Simulation summary

With DFT-r2SCAN, we obtain for the layered hexagonal polymorph of Al₀.₆₇Sc₀.₃₃N (kept unbuckled) containing 4.17% calcium in its cation sublattice and 4.17% oxygen in its anion sublattice (relaxed lattice parameters and positions (zero stress), one Al₃₀Sc₁₆Ca₂N₄₆O₂ SQS, no configurational averaging) (remark: not checked against measurements) a unit-cell dimension a of 3.451 angstrom and a c of 4.346 angstrom.
With r2SCAN+rVV10, we obtain for LaAlO₃ with the perovskite structure ((001) film at +1% biaxial strain, space group Imma, pseudocubic axes a ≤ b) (remark: not checked against measurements) a length of lattice vector a of 3.819 angstrom, a b-axis length of 3.819 angstrom, a lattice constant c of 3.749 angstrom, a cell volume per formula unit of 54.67 Å³ and an average bond angle at the anions bridging octahedra of 170.1 degrees.